Calculated properties

When Na4Mn2(P2O7)F6 (P2/c) is calculated with r2SCAN+U, the shear elastic modulus is 23 GPa and the modulus of elasticity is 60 GPa.

We ran hybrid DFT (HSE06) on Cs3Ag2AuSb2 (C2/m, No. 12) and found that its theoretical lowest direct bandgap is 1.89 eV.

We ran DFT (r2SCAN) on Lu2Ni15Zn2 (R-3m) and found that its V/N is 12.2 Å³ per atom.

When CsLaSe2 (R-3m, No. 166) is calculated with DFT (r2SCAN), the formation enthalpy is -2.09 eV per atom.

When NiVO3 (P-1, No. 2) is calculated with r2SCAN+U, the theoretical lowest direct bandgap is 1.24 eV.

We ran r2SCAN+rVV10 on ThGe2O6 (C2/m) and found that its theoretical band gap is 4.42 eV.

When Mg2NbN3 (Cmc21, No. 36) is calculated with hybrid DFT (HSE06), the theoretical lowest direct bandgap is 4.06 eV, the crystal density is 3.88 g/cm3 and the E_compound − E_competing phases is 44 meV per atom.

When BaAlGe (P-6m2) is calculated with r2SCAN+rVV10, the V/N is 28.1 Å³ per atom.

When Mo4BP3 (Cmcm, No. 63) is calculated with DFT (r2SCAN), the crystal density is 7.57 g/cm3, the E_compound − E_competing phases is 83 meV per atom, the atomisation energy per atom is 5.44 eV per atom and the electronic density of states at the Fermi level N(EF) is 0.46 per eV per atom.

When CsAg2As (I41/amd, No. 141) is calculated with DFT (r2SCAN), the formation enthalpy is -0.22 eV per atom.

We ran r2SCAN+rVV10 on Li2AgSb (F-43m, No. 216) and found that its crystal density is 5.67 g/cm3, its E_compound − E_competing phases is 2 meV per atom and its atomisation energy per atom is 2.79 eV per atom.

When YScSnI2 (P2/m) is calculated with DFT (r2SCAN), the V/N is 34.5 Å³ per atom.

We ran DFT-PBE on Cs2PdI2Cl4 (I4/mmm, No. 139) and found that its total magnetic moment per atom is 0.00 μB per atom.

We ran G0W0 with the Bethe-Salpeter equation (from r2SCAN) on CsCl-type CsBr (Pm-3m) and found that its theoretical G0W0+BSE optical gap is 6.68 eV, its G0W0-BSE energy of the first direct exciton is 6.68 eV and its theoretical binding energy of the exciton associated with the optical gap is 0.71 eV. As measured, CsBr (Pm-3m) has a band gap of 7.3 eV (CsCl type, mostly low-temperature values).

We ran DFT (r2SCAN) on α-NaHg and found that its total magnetic moment per atom is 0.00 μB per atom.

We ran r2SCAN+U on Ba2FeUO6 (Fm-3m) and found that its crystal density is 7.50 g/cm3 and its E_compound − E_competing phases is -40 meV per atom.

When Mn2TaN4 (Fd-3m) is calculated with DFT (r2SCAN), the total magnetic moment per atom is 0.57 μB per atom.

We ran r2SCANh on SrPdSi3 (I4mm, No. 107) and found that its theoretical band gap is 0.00 eV.

We ran DFT-PBE on Ba2ScIrO6 (Fm-3m, No. 225) and found that its largest site-resolved magnetic moment is 0.80 Bohr magnetons, its μ_0M_s is 0.17 T, its absolute DOS spin polarization at EF is 84 % and its magnetic energy difference ΔE = E_other − EFM (lowest-energy other order) is 5 meV per magnetic atom.

We ran r2SCAN+rVV10 on Fr2CdSnPo4 (Fddd, No. 70) and found that its formation enthalpy is -0.58 eV per atom.

We ran DFT (r2SCAN) on Be2SiO4 (Cmmm, No. 65) and found that its B0 is 199 GPa. As measured, Be2SiO4 (phenakite, R-3) has a bulk modulus of 201 GPa (single crystal, isothermal, single-crystal XRD compression).

When LiFeSi2O6 (P21) is calculated with r2SCAN+U, the largest site-resolved magnetic moment is 3.80 Bohr magnetons, the μ_0M_s is 0.00 T and the magnetic energy difference ΔE = E_other − EFM (lowest-energy other order) is -83 meV per magnetic atom.

We ran DFT (r2SCAN) on Nb3S7 (P-6, No. 174) (remark: the magnetic order is undecided) and found that its largest site-resolved magnetic moment is 0.27 Bohr magnetons, its μ_0M_s is 0.00 T, its absolute DOS spin polarization at EF is 0.0 % and its magnetic energy difference ΔE = E_other − EFM (lowest-energy other order) is -3 meV per magnetic atom.

We ran DFT (r2SCAN) on Eu2RhSi3 (Pmm2, No. 25) and found that its crystal density is 6.37 g/cm3, its E_compound − E_competing phases is 63 meV per atom, its atomisation energy per atom is 4.72 eV per atom and its electronic density of states at the Fermi level N(EF) is 0.75 per eV per atom.